DFT results

At the r2SCAN meta-GGA level, Zr₂Y (Cmcm, #63) shows an interband ε2 (0.5 eV) of 57, an interband ε2 (0.75 eV) of 49, an interband ε2 (1 eV) of 38, an interband ε2 (1.25 eV) of 31, an interband ε2 (1.5 eV) of 29 and an interband ε2 (2 eV) of 26.

According to r2SCAN meta-GGA, NpPbLi₂Se₄ (P2/m, #10) has an energy above hull of 26 meV/atom, a cohesive energy of 3.87 eV/atom, a density of 6.49 g/cm³ and a formation energy with spin-orbit coupling of -1.279 eV/atom.

At the r2SCAN meta-GGA level, In₂PdMg₈ (I4/mmm, #139) shows a states at the Fermi level of 0.31 per eV per atom.

At the r2SCAN+rVV10 level, ordered K₀.₅Li₀.₅Se (I4̄2d, #122) shows a nearest neighbours (Li–Se) of 2.45 Å and a nearest neighbours (K–Se) of 3.35 Å.

According to r2SCAN meta-GGA, Y2NiIrZn (Imm2) has a field gradient Vzz (Y) of -6.77 ×10²¹ V/m², a field gradient's asymmetry (Y) of 0.83, a field gradient Vzz (Ni) of 6.31 ×10²¹ V/m², a field gradient's asymmetry (Ni) of 0.69, a quadrupole coupling size (Ni) of 24.7 MHz and a highest NQR line (Ni) of 13.3 MHz.

According to r2SCAN+U, AgCu7F12 (R-3) has a formation energy of -1.6 eV/atom.

According to r2SCAN meta-GGA, Cu₂GeSiAs₄ (I4̄, #82) has a plasma frequency of 3.89 eV, a rms Fermi velocity of 4.76 ×10⁵ m/s, a resistivity times mean free path of 17.8 ×10⁻¹⁶ Ω m², a lowest plasma frequency of 3.78 eV, a highest plasma frequency of 4.12 eV and a resistivity times mean free path along best axis of 16.3 ×10⁻¹⁶ Ω m².

According to r2SCAN meta-GGA, Bi3Zn2Ta3O14 (R-3m) has a volume of 13 Å³/atom.

At the r2SCAN+rVV10 level, C₁₂H₂₂N₁₀O₈ (P1̄, #2) shows a bulk over shear modulus of 3.06, a longitudinal sound speed of 4.51 km/s, a transverse sound speed of 2.15 km/s, a mean sound speed of 2.42 km/s, a Debye temperature of 354 K and a minimum lattice thermal conductivity of 1.2 W/(m K).

According to r2SCAN meta-GGA, Sn₂CoSc₆ (P6̄2m, #189) has a states at the Fermi level per eV per atom of its element (Sc 3d) of 0.88, a states at the Fermi level per eV per atom of its element (Co 3d) of 0.43, a states at the Fermi level per eV per atom of its element (Sn 5s) of 0.012 and a states at the Fermi level per eV per atom of its element (Sn 5p) of 0.23.

According to r2SCAN+rVV10, C₁₂H₁₆CdK₂N₁₂O₁₆ (C2/m, #12) has a field gradient Vzz (K) of -0.89 ×10²¹ V/m², a field gradient's asymmetry (K) of 0.22, a quadrupole coupling size (K) of 1.29 MHz, a highest NQR line (K) of 0.651 MHz, a field gradient Vzz (Cd) of -8.30 ×10²¹ V/m² and a field gradient's asymmetry (Cd) of 0.81.

According to r2SCAN meta-GGA, Au₂PdV (P2₁/m, #11) has a plasma frequency of 2.28 eV, a rms Fermi velocity of 2.53 ×10⁵ m/s, a resistivity times mean free path of 26.1 ×10⁻¹⁶ Ω m², a lowest plasma frequency of 1.98 eV, a highest plasma frequency of 2.56 eV and a resistivity times mean free path along best axis of 21.5 ×10⁻¹⁶ Ω m².

At the r2SCAN+rVV10 level, IrCa₂B (R3m, #160) shows an elastic constant (C11) of 126 GPa, an elastic constant (C12) of 65.2 GPa, an elastic constant (C13) of 18.9 GPa, an elastic constant (C33) of 90.5 GPa, an elastic constant (C44) of 7.5 GPa and an elastic constant (C14) of 3.0 GPa.

According to r2SCAN + SOC, HgGdNaF₆ (P3, #143) has a spin magnetisation of 0.72 T.

At the r2SCAN meta-GGA level, Cr₂LaTlO₈ (P4/nnc, #126) shows a calculated least direct gap of 2.77 eV and a calculated band gap with spin-orbit coupling of 2.77 eV.

According to r2SCAN meta-GGA, Ti₈Ge₂Sb (C2/m, #12) has a net magnetic moment of 0.0 μB/atom.